First-principles data

[r²SCAN] FeNiLiO3 (space group P3m1, #156): crystallographic density Dx = 5.10 g cm⁻³, atomisation energy per atom = 4.83 eV atom⁻¹
[r2SCAN+rVV10] CsCoCl3 (cesium trichlorocobaltate(II)) (space group P63/mmc, #194): crystallographic density Dx = 3.78 g cm⁻³
[r2SCAN+rVV10] MgLiKCl4 (space group I-4, #82): crystallographic density Dx = 1.89 g cm⁻³, formation energy with respect to competing phases = 97 meV per atom, atomisation energy per atom = 3.52 eV atom⁻¹
[GGA-PBE] Ti5Ga4 (space group P63/mcm): crystallographic density Dx = 5.91 g cm⁻³, formation energy with respect to competing phases = 10 meV per atom, atomisation energy per atom = 4.54 eV atom⁻¹, density of states at the Fermi energy = 1.22 per eV per atom